Formula; Symmetry; Theory; Bulk modulus [GPa]
ReAl2Si; P42/mnm; r2SCAN+rVV10; 142
Zr2N; I41/amd; r2SCAN+rVV10; 173
CsTa26Nb4S4; I4/mmm; r2SCAN; 112
Y8Th4Co5Al; Immm; r2SCAN; 60
Sc2HfC2Bi2; R-3m; r2SCAN+D4; 64
AgIrO2; R-3m; r2SCAN; 168
HgAs2O6; P-31m; r2SCAN; 146
Sc2Fe3Co; P63/mmc; r2SCAN; 123
WC-type chromium monocarbide; P-6m2; r2SCAN; 362
Ag2InTe3; Imm2; r2SCAN; 43
Zn3P2S8; P-4n2; r2SCAN; 41
LiHgAl3Si3O12; P-1; r2SCAN; 63
ZnZrF6; R-3; r2SCAN; 13
Co4Ge; R-3m; r2SCAN; 188
TaW2MoTcO15; P-1; r2SCAN; 43
Fe2O(NO3)4; Fdd2; r2SCAN+U+rVV10; 19